First-principles data

* TiAl2 [Pmmn], (100) face, 4.6 Å film: DFT (r2SCAN) surface energy per unit area 1.55 J m-2